crystal; system; method; C_Q(⁶⁷Zn) [MHz]; quadrupolar asymmetry parameter η_Q; atomic spin population (Voronoi partitioning) [electrons]; s-orbital spin population in the atom's PAW sphere [electrons]; p-projected spin magnetization within the atom's PAW sphere [electrons]; integrated d spin density inside the atomic PAW sphere [electrons]
wurtzite zinc(II) oxide; Re_{Zn}, charge +2, spin 3/2, about Cs symmetry, nucleus: Zn with 4 O at 1.96 to 2.07 Å, 3.47 Å from the atom with the most spin, mean of 2 alike; hybrid DFT (HSE06); 11.7; 0.52; 0.006; 0.002; 0.002; 0.001